HSE06 predicts that the (100) surface of CuClI in P-1 (12.1 Å film) has an E_vac − E_F of 6.45 eV.